Simulation summary

Compound & Method & Remark & Hf-H bond length within the adsorbate [Å] & C-H bond length within the adsorbate [Å] \\
\hline
Hf(N(CH3)2)3(NH3) adsorbed on Hf/N-terminated HfN(100) & rev-vdW-DF2 & the program warned about an electronic state & 2.29 & 1.15 \\